Computed values

Q: What does PET-OMat-S+D3(BJ) (machine-learned potential) give for SiSeS in P2/m?
A: The frequency of the highest optical mode at Γ in the computed cell is 519.6 cm-1 and the ΔE_mix vs. P-3m1 SiS2 and P-3m1 SiSe2 is 14.09 meV atom⁻¹.

Q: What does Hartree-Fock give for Sr2CrTaO6 in I4/m (remark: not the ground state)?
A: The volume is 12.6 Å³ per atom.

Measurements on unstrained CuAlS2 (I-42d) find a density of 3.45 g/cm³.
Task: estimate the r2SCAN result for CuAlS2 in P63/mmc (+1.2% uniaxial strain along [11-20]).
Answer: cell length a 3.540 angstrom, unit-cell edge length c 13.64 angstrom, ρ 3.444 g cm⁻³, mean nearest-neighbour (NN) spacing 2.200 angstrom, d_min(S–first shell) 2.132 angstrom and longest S–neighbour distance in the first coordination sphere 2.132 angstrom

Q: What does PBEsol give for CsKRb3F5 in Cm?
A: The direction-averaged optical dielectric constant is 2.193 and the long-wavelength index of refraction (isotropic average) is 1.481.

Q: What does HSE06 give for HfPdAgSn in F-43m (remark: without LO-TO splitting)?
A: The ω_max(Γ) is 136 cm-1.

Q: What does HSE06 give for In2Al2NAs3 in Amm2 (remark: without LO-TO splitting)?
A: The ω_max(Γ) is 598 cm-1.

Q: What does PBEsol give for CaPtSe6 in P-1 (on the lattice of BaPtSe6)?
A: The minimum optical phonon frequency ω_min at the Γ point (imaginary modes negative) is -44.51 cm-1.

Task: estimate the PBEsol result for BaSrAuP in F-43m.
Answer: effective mass of electrons 0.13 m_0

Q: What does r2SCAN give for InGa3N3As in P3m1?
A: The density of electronic states g(E) within roughly 0.2 eV on either side of the Fermi level is 0.068 states/eV per atom.

Q: What does r2SCAN give for NaZnSeH in R-3m?
A: The static ε_r is 9.6.

Q: What does revTPSS give for ZrVSe2Te2 in P2/m (on the lattice of ZrHfSe2Te2)?
A: The magnetization M is 0.20 μB/atom.

Task: estimate the r2SCAN result for Mg3SSe2 in Immm (at 2.5 GPa).
Answer: volume 18.8 Å³ per atom

Q: What does r²SCAN+D3(BJ) give for Zr2SSe2Te in P3m1?
A: The minimum optical phonon frequency ω_min at the Γ point (imaginary modes negative) is 20.53 cm-1.

Q: What does r2SCAN give for Cd4S2SeTe in R3m (-0.75% uniaxial strain along [1-100])?
A: The theoretical band-gap energy is 0.30 eV.

Q: What does MACE-MPA-0 (machine-learned potential) give for Ba3Ti2Te6 in I4/mmm?
A: The stiffness matrix element C44 is 6.65 GPa, the VRH Poisson's ratio is 0.330, the longitudinal wave speed c_L in a polycrystal is 3.012 km s⁻¹, the isotropic aggregate V_S is 1.517 km s⁻¹ and the Debye temperature (elastic) is 152.6 K.

Q: What does HSE06 give for Cd3HgSe4 in I-42m?
A: The formation enthalpy is -0.65 eV atom⁻¹.

Task: estimate the r2SCAN result for Ba2Au3Pb in Pmm2.
Answer: density of electronic states g(E) within roughly 0.2 eV on either side of the Fermi level 0.430 states/eV per atom

Task: estimate the PBEsol result for LaSi4Ge in Cm.
Answer: volume 18.5 Å³ per atom

Task: estimate the HISS result for In2PBi in I-42d (remark: doubtful: the k-mesh, or the interpolation on it, may be too coarse).
Answer: theoretical band-gap energy 0.21 eV

Q: What does r2SCAN give for EuBi2O4I in P4/mmm?
A: The maximum local spin moment is 5.891 Bohr magnetons.

Task: estimate the PBEsol result for Al6PAs2Sb3 in P3m1 (-0.75% biaxial strain in the (0001) plane).
Answer: volume 25.3 Å³ per atom

Task: estimate the PET-OMAD-S (machine-learned potential) result for rock-salt YN (+3% uniaxial strain along [001]) (remark: without LO-TO splitting).
Answer: ω_max(Γ) 260 cm-1

Task: estimate the vdW-DF3-opt2 result for GaAl5 in P-3m1.
Answer: theoretical band-gap energy 0.00 eV

Task: estimate the PBEsol result for ScNiBi in F-43m (on the lattice of YNiBi).
Answer: mean nearest-neighbour (NN) spacing 2.767 angstrom and Sc-site bond length averaged over the 4 nearest neighbours 2.767 angstrom

Task: estimate the HISS result for MgY2Zn in Fm-3m.
Answer: theoretical band-gap energy 0.00 eV

Task: estimate the SOGGA result for CaPb2Br6 in R-3m.
Answer: effective mass of electrons 0.41 m_0

Task: estimate the r2SCAN result for NaLiMgTe2 in P3m1.
Answer: directionally averaged hole effective mass (harmonic mean) 0.705 m_0

Task: estimate the PBEsol result for Mg2Zr3Cu in P4/mmm (remark: without LO-TO splitting).
Answer: ω_max(Γ) 250 cm-1

Task: estimate the SG4 result for SrCaMo2O8 in I-4.
Answer: theoretical band-gap energy 3.56 eV

Q: What does r2SCAN give for Ba6STeSe4 in C2/m?
A: The cell length a is 8.184 angstrom, the lattice constant b is 14.18 angstrom, the unit-cell edge length c is 8.174 angstrom, the ρ is 4.823 g cm⁻³, the mean nearest-neighbour (NN) spacing is 3.277 angstrom and the β (conventional cell) is 109.4 degrees.

Q: What does PBEsol give for NbRe4 in I4/mmm?
A: The stiffness matrix element C33 is 463.5 GPa, the stiffness matrix element C44 is 173.2 GPa, the ħω_p (directional average) is 7.981 eV, the ω_p (basal plane) is 8.323 eV, the c-axis Drude plasma frequency is 7.247 eV and the direction-averaged ρλ is 5.410 10⁻¹⁶ Ω m².

Q: What does SOGGA give for NbTi3C2Si2 in Pmm2?
A: The volume is 13.4 Å³ per atom.